Simulation summary

Crystal & Symmetry & Method & Result \\
\hline
rhombohedral In3GaSb4 & No. 160 & DFT-r2SCAN & heat of formation -0.22 eV per atom \\
orthorhombic GeSi3O8 & No. 71 & DFT (LDA) & m_h* (harmonic average over directions) 1.232 m₀ \\
InAlPBi & R3m & DFT-PBEsol & VRH shear modulus G 24.71 GPa; Hill-averaged Young's modulus 63.76 GPa; elastic stiffness c11 88.73 GPa; elastic stiffness c12 35.42 GPa; elastic stiffness c13 27.46 GPa; elastic stiffness c33 97.77 GPa \\
orthorhombic TiSiO4 & No. 65 & WC & calculated E_g 1.09 eV \\